Computed values

Q: What does GGA-PBEsol give for Cd_Ga in GaAlO₃ [#148] (substituted fraction x = 1/8)?
A: The net spin magnetic moment per cell is 1 Bohr magnetons and the largest on-site spin moment is 0.105 Bohr magnetons.